Calculated properties

| compound | space group | system | method | remark | result |
|---|---|---|---|---|---|
| orthorhombic calcium zirconium oxide | Pnma | Mo(Ca) defect, 1/8 substitution | r²SCAN0 | - | calculated E_LUMO − E_HOMO 3.512 eV; net μ_spin per cell 4 μ_B; largest on-site spin moment 2.590 μ_B |
| MnRuRhGe | F-43m | - | v2-sregTM | - | net magnetization 1.0 Bohr magnetons per atom |
| RbMgBi | P4/nmm | neutral Bi vacancy, 24-atom cell, from the pure elements | r²SCAN+rVV10 | doubtful: it includes the strain energy of another functional's geometry | E_f 3.4 eV |
| LiAgAl2Se4 | I-4 | V(Se)× defect, supercell size: 32 atoms, reference: pure elements | AM05 | doubtful: it includes the strain energy of another functional's geometry | E_f 3.1 eV |